Simulation summary

We ran PBEsol on trigonal Hg2ZnS3 (space group No. 164) and found that its volume is 18.8 Å³ per atom. We ran OFR2 on IrZrTe4 (space group P2/m) (remark: doubtful: it includes the strain energy of another functional's geometry) and found that its formation energy is -0.55 eV per atom.